With transition-state theory on HSE06-D3(BJ)//r2SCAN+rVV10, we obtain for the reaction AsH3(g) + H* → AsH2* + H2(g) (exchange with a surface group; the two bonds swap partners) at a surface Si atom on H-covered Si(110) (1.25 nm² surface cell) (remark: not checked against measurements) a log10(rate/s⁻¹) per free site from the gas at 1 Torr, 400 °C of -11.0, a log10(rate/s⁻¹) per free site from the gas at 1 Torr, 600 °C of -7.7, a log10(rate/s⁻¹) per free site from the gas at 1 Torr, 800 °C of -5.6, a log10(rate/s⁻¹) per free site from the gas at 1 Torr, 1000 °C of -4.1 and a log10 of the rate constant in s⁻¹ from the adsorbed state at 400 °C of -3.0.

Calculations on the etch step (*O)2SiF2 + CF2(g) → (*O)SiF2-CF2-*O (CF2 inserting into the Si-O back bond) on a-SiO2 surface at a coverage of 4.1 F nm⁻² (initial bonds (Å) of one Si at the site: F 1.56, F 1.58, O 1.60, O 1.61, bond broken: 1.61 Å, cell area: 1.45 nm²) with transition-state theory on rev-vdW-DF2//r2SCAN+rVV10 (remark: r2SCAN+rVV10 missed its lab check on barriers; one patch of a glass that a learned potential made; one site of one small amorphous model; the surface is metastable, as it has a lower form) yield a log10(r/s⁻¹) for barrier crossing per vacant site from the gas at 1 Torr and 25 °C of -4.7, a log10(r/s⁻¹) for barrier crossing per vacant site from the gas at 1 Torr and 250 °C of -2.3, a log10(r/s⁻¹) for barrier crossing per vacant site from the gas at 1 Torr and 600 °C of -0.9, a log10 of the rate constant in s⁻¹ for reaction from the adsorbed state at 25 °C of 2.9 and a log10 of the rate constant in s⁻¹ for reaction from the adsorbed state at 250 °C of 6.4.